{"formula": "W6Si3C2N", "sg": "P2", "case": "-0.5% biaxial strain in the (001) plane", "xc": "r2SCAN", "density of states within about 0.4 eV of the Fermi energy [states/eV per atom]": 0.446}
{"formula": "monoclinic Sr2HfH8 (strontium hafnium hydride)", "sg": "C2/m, #12", "xc": "OFR2", "density of states within about 0.4 eV of the Fermi energy [states/eV per atom]": 0.108}
{"formula": "orthorhombic TiNbAl6 intermetallic", "sg": "Cmme, #67", "case": "at 2 GPa", "xc": "PBEsol", "density of states within about 0.4 eV of the Fermi energy [states/eV per atom]": 0.308}
{"formula": "orthorhombic Ba2AgAuIn intermetallic", "sg": "Imm2, #44", "xc": "PBEsol", "density of states within about 0.4 eV of the Fermi energy [states/eV per atom]": 0.606, "ΔE vs. Pmmm order [meV per atom]": -3.502}
{"formula": "trigonal U4ReOsAl6 intermetallic", "sg": "P-3m1, #164", "case": "+4.5% uniaxial strain along [0001], other dimensions held", "xc": "PBEsol+SOC", "density of states within about 0.4 eV of the Fermi energy [states/eV per atom]": 1.749, "largest atomic spin magnetic moment [Bohr magnetons]": 1.723, "largest magnitude of the atomic orbital moment μ_L [Bohr magnetons]": 1.154}
{"formula": "trigonal TiNbMn4 intermetallic", "sg": "P-3m1, #164", "xc": "r2SCAN", "density of states within about 0.4 eV of the Fermi energy [states/eV per atom]": 1.282}
{"formula": "orthorhombic CrFePt2 intermetallic", "sg": "Pmm2, #25", "xc": "TM", "remark": "not the ground state; doubtful", "density of states within about 0.4 eV of the Fermi energy [states/eV per atom]": 0.929, "electron spin polarization in an energy window around E_F [%]": 0.76, "largest atomic spin magnetic moment [Bohr magnetons]": 2.789}
{"formula": "monoclinic Ti5Co2 intermetallic", "sg": "C2/c, #15", "case": "at 5 GPa", "xc": "PBEsol", "remark": "doubtful: the average over energy may be far from the value at the Fermi level itself, and can even change the other way", "density of states within about 0.4 eV of the Fermi energy [states/eV per atom]": 1.085}
{"formula": "HfMo3S6Te2", "sg": "P3m1", "xc": "rev-vdW-DF2", "density of states within about 0.4 eV of the Fermi energy [states/eV per atom]": 0.198}
{"formula": "Ti4Ni4GeSi3", "sg": "Pm", "case": "+1% uniaxial strain along [100]", "xc": "LDA", "density of states within about 0.4 eV of the Fermi energy [states/eV per atom]": 0.534}
{"formula": "orthorhombic WRh intermetallic", "sg": "Amm2, #38", "case": "on the lattice of CrRh", "xc": "PBEsol", "density of states within about 0.4 eV of the Fermi energy [states/eV per atom]": 0.724}
{"formula": "orthorhombic ordered Ir2Si0.5Ge0.5", "sg": "Pmn21, #31", "case": "+5.4% shear strain between [100] and [001]", "xc": "PBEsol", "density of states within about 0.4 eV of the Fermi energy [states/eV per atom]": 0.514, "E_strained − E_unstrained [meV per atom]": 14.05, "tangential stress [GPa]": 6.008}